Computed values

GaAl4P4As [R3m] / PBEsol / formation energy: -0.5 eV/atom
Hg₂Ge₂SeS [P2₁/m, #11] / PBEsol / formation energy: -0.1 eV/atom